r²SCAN+rVV10//rev-vdW-DF2 gives CHNH₂* dissociation to CHNH* and H* on C54-phase TiSi₂(131) with mixed Si/Ti termination (indexed with a < b < c) (remark: the same calculation in rev-vdW-DF2 missed its lab check) a forward activation barrier from the adsorbed reactant of 1.10 eV. RPBE predicts that a N interstitial defect (Nᵢ) in orthorhombic Ni₅Al₃ (space group Cmmm) (axes labelled so that a is shorter than b) (remark: not checked against measurements) has an E_f − E_f,min for N sites, Ni-rich limit bounded by zero native defect formation energy of 0.00 eV, an E_f − E_f,min for N sites, Al-rich limit bounded by zero native defect formation energy of 0.00 eV and a relative formation energy of N (most stable site = 0) at chemical potentials midway between the two limits of 0.00 eV. PBE0-D3(BJ)/SMD//B3LYP-D4 with 12 explicit outer waters predicts that the aqueous equilibrium [Sb(OH)3] + H3PO4 + H2O ⇌ [Sb(H2PO4)(OH)2(H2O)2] (ligand, in any protonation state: phosphate) (remark: not checked against measurements, and ωB97M-V/SMD's mean absolute error on binding constants is 1.8 log units) has a log K at 25 °C of -2.9. scalar-relativistic Hartree-Fock predicts that a pair of neutral Mn and Bi atoms in vacuum (lowest-energy state found, with respect to the isolated atoms) (remark: not checked against measurements) has an E_int at R = 0.35 Å of 7519.7 eV, an E_int at R = 0.4 Å of 5144.0 eV, an E_int at R = 0.45 Å of 3648.0 eV, an E_int at R = 0.5 Å of 2652.8 eV, an E_int at R = 0.6 Å of 1443.0 eV and an E_int at R = 0.7 Å of 819.2 eV. ωB97M-V//ωB97X-D3(BJ) predicts that the gas-phase dipolar dissociation e⁻ + W(C₂H₄)(CO)₅ → W(CO)₅⁻ + C₂H₄⁺ + e⁻ (remark: not checked against measurements) has an E_th (thermochemical, 0 K) of 9.64 eV. PBEsol on r²SCAN geometries gives a single Li impurity in porous organosilicate glass (SiCOH) with methyl groups numbering two-thirds of the Si atoms (ε_F = E_g/2, referenced to the VBM) (remark: not checked against measurements; the glass is a bond-switching model) a thermodynamically stable charge state of 1 e. r²SCAN-D4//ωB97X-D3(BJ) predicts that gaseous Mn(CO)5 (name: pentacarbonylmanganese) has an IP_ad of 7.91 eV. ωB97X-D3(BJ) predicts that gaseous Si3Cl8⁺ (doublet, cation of: octachlorotrisilane) has a least positive Hirshfeld partial charge among the chlorine atoms of 0.01 e, a Hirshfeld charge of the most positive chlorine atom of 0.02 e, a least positive Hirshfeld partial charge among the silicon atoms of 0.23 e, a Hirshfeld charge of the most positive silicon atom of 0.32 e, a minimum Hirshfeld spin population on any Cl atom of 0.03 and a maximum Hirshfeld spin population on a single Cl atom of 0.08.